With r2SCAN+rVV10, we obtain for TlBr (thallium monobromide) (space group #63) an energy cost of exfoliation per unit area (ΔE$_{exf}$) of 22.7 meV Å⁻², an exfoliation energy of 121 meV per atom, a single-layer ionisation potential of 5.51 eV and a χ (monolayer) of 2.06 eV.
Calculations on In$_2$Zn$_3$Se$_6$ (space group #156) with r2SCAN+rVV10 yield an energy cost of exfoliation per unit area (ΔE$_{exf}$) of 52.5 meV Å⁻², an exfoliation energy of 67 meV per atom, an interlayer binding energy for an energetically more favourable stacking of 57.2 meV Å⁻², a monolayer density of states at the Fermi level of 0.21 per eV per atom and an energy overlap between the valence and conduction bands of a single layer of 0.47 eV.
Calculations on RhAuCl$_4$ (space group #15) with r2SCAN+rVV10 yield an energy cost of exfoliation per unit area (ΔE$_{exf}$) of 10.6 meV Å⁻², an exfoliation energy of 35 meV per atom and an interlayer binding energy for an energetically more favourable stacking of 21.3 meV Å⁻².
Calculations on C9H10NO9Tb (space group P-1) with r2SCAN+rVV10 (remark: 4f levels left out) yield an energy cost of exfoliation per unit area (ΔE$_{exf}$) of 42.9 meV Å⁻², an exfoliation energy of 43 meV per atom, a single-layer ionisation potential of 4.97 eV and a χ (monolayer) of 1.81 eV.
Calculations on VNi$_2$TeSe$_2$ (space group #11) with r2SCAN+rVV10 yield an energy cost of exfoliation per unit area (ΔE$_{exf}$) of 22.8 meV Å⁻², an exfoliation energy of 68 meV per atom, an interlayer binding energy for an energetically more favourable stacking of 24.0 meV Å⁻², a monolayer density of states at the Fermi level of 0.30 per eV per atom and a monolayer WF of 5.02 eV.
With r2SCAN+rVV10, we obtain for MgGa2Br4 (space group C2/m) an energy cost of exfoliation per unit area (ΔE$_{exf}$) of 15.4 meV Å⁻², an exfoliation energy of 79 meV per atom, a single-layer ionisation potential of 6.12 eV and a χ (monolayer) of 3.24 eV.
Calculations on Ni$_2$Se (space group #63) with r2SCAN+rVV10 yield an energy cost of exfoliation per unit area (ΔE$_{exf}$) of 29.5 meV Å⁻², an exfoliation energy of 62 meV per atom, a monolayer density of states at the Fermi level of 0.66 per eV per atom, a monolayer WF of 4.87 eV and a net magnetic moment of the monolayer of 0.94 μB per formula unit.
With r2SCAN+rVV10, we obtain for PdS2 (space group Pbca) an energy cost of exfoliation per unit area (ΔE$_{exf}$) of 26.3 meV Å⁻², an exfoliation energy of 134 meV per atom, a single-layer ionisation potential of 5.75 eV and a χ (monolayer) of 4.33 eV.
With r2SCAN+rVV10, we obtain for TaWS4 (space group Cmm2) an energy cost of exfoliation per unit area (ΔE$_{exf}$) of 22.6 meV Å⁻², an exfoliation energy of 69 meV per atom, an interlayer binding energy for an energetically more favourable stacking of 24.4 meV Å⁻², a monolayer density of states at the Fermi level of 0.34 per eV per atom and a monolayer WF of 6.02 eV.
Calculations on RhBi3Te (space group P21/m) with r2SCAN+rVV10 yield an energy cost of exfoliation per unit area (ΔE$_{exf}$) of 36.2 meV Å⁻², an exfoliation energy of 127 meV per atom, a monolayer density of states at the Fermi level of 0.40 per eV per atom, a monolayer WF of 4.24 eV and a layer thickness z$_{max}$ − z$_{min}$ from atomic coordinates of 6.25 Å.
Calculations on AgSbO(SeO3)2 (space group Cmcm) with r2SCAN+rVV10 yield an energy cost of exfoliation per unit area (ΔE$_{exf}$) of 37.7 meV Å⁻², an exfoliation energy of 96 meV per atom and a single-layer ionisation potential of 5.13 eV.
With r2SCAN+rVV10, we obtain for As2TeSe2 (space group R-3m) an energy cost of exfoliation per unit area (ΔE$_{exf}$) of 21.9 meV Å⁻², an exfoliation energy of 57 meV per atom and a single-layer ionisation potential of 5.53 eV.